DFT results

We ran DFT (r2SCAN) on V2Mo in #139 and found that its abs. cross section per particle volume (small sphere in water, 400–700 nm) is 10 μm²/μm³ and its abs. cross section per particle volume (small sphere in water, 700–1350 nm) is 4.0 μm²/μm³.
When ordered PdGe0.75Si0.25 in #6 is calculated with DFT (r2SCAN), the abs. cross section per particle volume (small sphere in water, 400–700 nm) is 14 μm²/μm³ and the abs. cross section per particle volume (small sphere in water, 700–1350 nm) is 6.2 μm²/μm³.
When LaRh2Ge in #63 is calculated with DFT (r2SCAN), the abs. cross section per particle volume (small sphere in water, 400–700 nm) is 13 μm²/μm³ and the abs. cross section per particle volume (small sphere in water, 700–1350 nm) is 4.8 μm²/μm³.
When Sc4Ru3Al in #123 is calculated with DFT (r2SCAN), the abs. cross section per particle volume (small sphere in water, 400–700 nm) is 14 μm²/μm³ and the abs. cross section per particle volume (small sphere in water, 700–1350 nm) is 7.0 μm²/μm³.
When Ge2SbTe4 in C2/m is calculated with r2SCAN+rVV10, the abs. cross section per particle volume (small sphere in water, 400–700 nm) is 10 μm²/μm³ and the abs. cross section per particle volume (small sphere in water, 700–1350 nm) is 2.9 μm²/μm³.
We ran DFT (r2SCAN) on VCrC in #156 and found that its abs. cross section per particle volume (small sphere in water, 400–700 nm) is 10 μm²/μm³ and its abs. cross section per particle volume (small sphere in water, 700–1350 nm) is 3.6 μm²/μm³.
When Ba2Pt6AlSi in #166 is calculated with DFT (r2SCAN), the abs. cross section per particle volume (small sphere in water, 400–700 nm) is 15 μm²/μm³ and the abs. cross section per particle volume (small sphere in water, 700–1350 nm) is 5.4 μm²/μm³.
When Ag7Au4Sb in C2/m is calculated with DFT (r2SCAN), the abs. cross section per particle volume (small sphere in water, 400–700 nm) is 25 μm²/μm³ and the abs. cross section per particle volume (small sphere in water, 700–1350 nm) is 2.5 μm²/μm³.
We ran DFT (r2SCAN) on HoRh4B4 in #137 and found that its abs. cross section per particle volume (small sphere in water, 400–700 nm) is 14 μm²/μm³ and its abs. cross section per particle volume (small sphere in water, 700–1350 nm) is 5.2 μm²/μm³.
We ran DFT (r2SCAN) on Zr2PTe in #194 and found that its abs. cross section per particle volume (small sphere in water, 400–700 nm) is 18 μm²/μm³ and its abs. cross section per particle volume (small sphere in water, 700–1350 nm) is 7.3 μm²/μm³.
When La2NiCu2 in #12 is calculated with DFT (r2SCAN), the abs. cross section per particle volume (small sphere in water, 400–700 nm) is 20 μm²/μm³ and the abs. cross section per particle volume (small sphere in water, 700–1350 nm) is 4.9 μm²/μm³.
When SrB6 in Pm-3m is calculated with DFT (r2SCAN), the abs. cross section per particle volume (small sphere in water, 400–700 nm) is 3.5 μm²/μm³ and the abs. cross section per particle volume (small sphere in water, 700–1350 nm) is 0.03 μm²/μm³.
When Mg5Ni in #12 is calculated with DFT (r2SCAN), the abs. cross section per particle volume (small sphere in water, 400–700 nm) is 9.4 μm²/μm³ and the abs. cross section per particle volume (small sphere in water, 700–1350 nm) is 3.2 μm²/μm³.
We ran DFT (r2SCAN) on BaPd4In2 in I4/mcm and found that its abs. cross section per particle volume (small sphere in water, 400–700 nm) is 23 μm²/μm³ and its abs. cross section per particle volume (small sphere in water, 700–1350 nm) is 6.6 μm²/μm³.
When Pt9Zn2Sb in #123 is calculated with DFT (r2SCAN), the abs. cross section per particle volume (small sphere in water, 400–700 nm) is 10 μm²/μm³ and the abs. cross section per particle volume (small sphere in water, 700–1350 nm) is 2.9 μm²/μm³.
We ran DFT (r2SCAN) on LuIr3B2 in P6/mmm and found that its abs. cross section per particle volume (small sphere in water, 400–700 nm) is 15 μm²/μm³ and its abs. cross section per particle volume (small sphere in water, 700–1350 nm) is 4.9 μm²/μm³.
When Nb2Mn3Si in #194 is calculated with DFT (r2SCAN), the abs. cross section per particle volume (small sphere in water, 400–700 nm) is 11 μm²/μm³ and the abs. cross section per particle volume (small sphere in water, 700–1350 nm) is 3.6 μm²/μm³.
When SrNi3Zn6 in R3m is calculated with DFT (r2SCAN), the abs. cross section per particle volume (small sphere in water, 400–700 nm) is 15 μm²/μm³ and the abs. cross section per particle volume (small sphere in water, 700–1350 nm) is 4.5 μm²/μm³.
We ran DFT (r2SCAN) on MAX-phase Cr2GaN and found that its abs. cross section per particle volume (small sphere in water, 400–700 nm) is 13 μm²/μm³ and its abs. cross section per particle volume (small sphere in water, 700–1350 nm) is 3.6 μm²/μm³.
When La2Pd4ZnSb3 in #115 is calculated with DFT (r2SCAN), the abs. cross section per particle volume (small sphere in water, 400–700 nm) is 20 μm²/μm³ and the abs. cross section per particle volume (small sphere in water, 700–1350 nm) is 8.4 μm²/μm³.
We ran DFT (r2SCAN) on La3Ru3Ga in #63 and found that its abs. cross section per particle volume (small sphere in water, 400–700 nm) is 12 μm²/μm³ and its abs. cross section per particle volume (small sphere in water, 700–1350 nm) is 4.0 μm²/μm³.
When Ca2PdCu4Ga3 in P-4m2 is calculated with DFT (r2SCAN), the abs. cross section per particle volume (small sphere in water, 400–700 nm) is 29 μm²/μm³ and the abs. cross section per particle volume (small sphere in water, 700–1350 nm) is 2.9 μm²/μm³.
When SrScAg2 in #123 is calculated with DFT (r2SCAN), the abs. cross section per particle volume (small sphere in water, 400–700 nm) is 31 μm²/μm³ and the abs. cross section per particle volume (small sphere in water, 700–1350 nm) is 10 μm²/μm³.
We ran DFT (r2SCAN) on Mg2NiSi2 in #12 and found that its abs. cross section per particle volume (small sphere in water, 400–700 nm) is 12 μm²/μm³ and its abs. cross section per particle volume (small sphere in water, 700–1350 nm) is 7.2 μm²/μm³.